Simulation summary

formula; space group; system; method; result
orthorhombic MnIr2; Cmcm, #63; (130) face; r2SCAN; work function φ 4.9 eV
monoclinic Sr3CaSi4O12; C2, #5; -; HSE06; "theoretical smallest direct gap 6.20 eV; theoretical Eg (with SOC) 6.20 eV"
antiperovskite Sr3SbN; Pm-3m, #221; -; r2SCAN; "crystallographic density Dx 4.75 g cm⁻³; decomposition energy ΔEd (compound minus competing phases) -99 meV/atom; cohesive energy Ec 3.68 eV per atom"
CaFeO3; Pnma; -; r2SCAN; theoretical band gap 0.0 eV